With GGA-PBEsol, we obtain for B3PAsSb (space group Imm2) a lowest optical-branch frequency at the BZ center (negative for an imaginary mode) of 137.4 cm-1, a mean κ_lat (T = 300 K) of 185.1 W/m·K and a directionally averaged lattice thermal conductivity at 300 K without isotope scattering of 223.9 W/m·K.

With GGA-PBEsol, we obtain for Au2AgAl (space group P4/mmm) a lowest optical-branch frequency at the BZ center (negative for an imaginary mode) of 63.61 cm-1.

Calculations on Al4NAs2Bi (space group No. 82) with DFT-LDA yield a ΔHf of -0.46 eV per atom.

Calculations on PH4Br (space group No. 129) (+1.5% shear strain between [100] and [001]) with rVV10 yield a lowest optical-branch frequency at the BZ center (negative for an imaginary mode) of 60.22 cm-1.

With r2SCAN meta-GGA, we obtain for MgZn2SeTe2 (space group Imm2) (+6.75% shear strain between [100] and [010]) a theoretical Eg (direct) of 2.072 eV.

With r2SCAN meta-GGA, we obtain for Ru3Mo5 (space group No. 123) an average DOS within approximately ±0.2 eV of the Fermi level of 1.174 states/eV per atom.

Calculations on Ga2Cu2S5 (space group No. 164) with r2SCAN+rVV10 yield a crystal density of 4.308 g cm⁻³, a mean NN distance of 2.299 Å, a lattice parameter a of 3.580 Å, a lattice parameter c of 14.83 Å and an average of the 6 shortest interatomic distances from the Cu site of 2.435 Å.

Calculations on HgPbSSe (space group P63mc) with r2SCAN meta-GGA yield a harmonic average of the effective mass of holes over crystal directions of 0.602 m₀.

Calculations on AuZr2Hf (space group No. 123) with DFT-LDA yield a volume per atom of 20.0 Å3/atom.

With HISS, we obtain for TaZnGaMg (space group I-4m2) a theoretical bandgap of 0.00 eV.

Calculations on YbOCl (space group No. 166) (at 4 GPa) with rVV10 yield a lowest optical-branch frequency at the BZ center (negative for an imaginary mode) of 76.45 cm-1.

With r2SCAN+rVV10, we obtain for Zr2TiS6 (space group No. 12) (remark: doubtful) an electron effective mass m* of 0.77 m₀.